Computed values

RPBE run on SiH₃Cl/Cu(111), clean surface, molecularly adsorbed at 1.14 per nm² (remark: at best metastable, as a reacted form is lower in r2SCAN+rVV10) finished: shortest bond from adsorbate Si to surface Cu = 2.42 Å